DFT results

| compound | system | functional | Bader charge of the reacting Cu atom at the transition state [e] | Bader charge of the reacting Si atom at the transition state [e] | Bader charge of the reacting Cl atom at the transition state [e] |
|---|---|---|---|---|---|
| clean Cu(111) | reaction Si2Cl6 → Si(SiCl3)Cl2* + Cl* at a full inhibitor layer of butanethiol (bound by BuSH → C4H9S* + ½ H2; 6.1 per nm²), less one molecule per cell,, A = 1.48 nm² per cell | r2SCAN+rVV10 | 0.06 | 1.91 | -0.71 |